## Li2PtPdZn4 (R-3m), -2% uniaxial strain along [11-20]
DFT (LDA) results
lattice constant c: 20.60 Å
theoretical density: 9.151 g/cc
average nearest-neighbor distance: 2.565 Å
shortest bond length from Pd to its first coordination sphere: 2.568 Å
first-shell Pd bond distance (max.): 2.572 Å
mean strain normal to the load axis: 0.940 %

## hcp scandium (No. 194), (10-10) in-plane biaxial strain of +1.5%
DFT (r2SCAN) results
lattice constant c: 5.269 Å
theoretical density: 2.940 g/cc
average nearest-neighbor distance: 3.260 Å
shortest bond length from Sc to its first coordination sphere: 3.260 Å
first-shell Sc bond distance (max.): 3.379 Å
out-of-plane strain normal to (10-10): -1.065 %
experiment: unstrained Sc (hcp, P63/mmc): a = 3.31, c = 5.26 Å (298 K); unstrained Sc (hexagonal close packed, P63/mmc): density 2.989 g/cm³ (298 K)